At the r2SCAN+rVV10 level, tetragonal zinc beryllium telluride ZnBeTe₂ in P4̄m2 shows a magnetization M of 0.0 Bohr magnetons per atom.
At the DFT-r2SCAN level, GdPt2Au2 in Cmmm shows a magnetization M of 0.0 Bohr magnetons per atom.
According to r2SCAN+rVV10, CsSrTeCl in P4/nmm has a magnetization M of 0.0 Bohr magnetons per atom.
At the DFT-r2SCAN level, orthorhombic potassium lithium aluminum phosphide K₂LiAlP₂ in Ibam shows a magnetization M of 0.0 Bohr magnetons per atom.
At the r2SCAN+D4 level, monoclinic CONCl in P2₁ shows a magnetization M of 0.0 Bohr magnetons per atom.
According to r2SCAN+rVV10, LiAuI2 in P4222 has a magnetization M of 0.0 Bohr magnetons per atom.
At the DFT-r2SCAN level, orthorhombic magnesium platinum oxide Mg₃Pt₅O₁₂ in Immm shows a magnetization M of 0.0 Bohr magnetons per atom.
According to DFT-r2SCAN, β-USi2 in P6/mmm has a magnetization M of 0.0 Bohr magnetons per atom.